Calculated properties

crystal	symmetry	functional	remark	mixing energy relative to SrAl2O4 and BaAl2O4 in the C2 structure [meV atom⁻¹]
ordered Ba0.5Sr0.5Al2O4	P1	MS0	doubtful: the cell and its end members may not have kept one structure	4.717